Calculated properties

At the r²SCAN level, the recoil ejection of HfCl4 from the surface of clean amorphous HfO2 after replacing O with 2 Cl at 5.0 nm⁻² (kick along the outward normal to the group HfCl4 as a whole with ligands that it shared with its neighbours, which has 1 Hf-O, 1 Hf-Cl and 1 Cl-Hf bonds to the surface and whose Hf lies 1.94 Å below the highest atom, 1.19 nm² cell at 0 K) (remark: a learned potential made the glass) shows a length of its Hf-O bond to the surface (before the kick) of 2.24 Å, a length of its Hf-Cl bond to the surface (before the kick) of 2.72 Å, a length of its Cl-Hf bond to the surface (before the kick) of 2.48 Å, a mean Hf-Cl bond length within the group (before the kick) of 2.39 Å, a total Bader charge of the group (before the kick) of -0.01 e and a Bader charge of the kicked Hf (before the kick) of 2.38 e.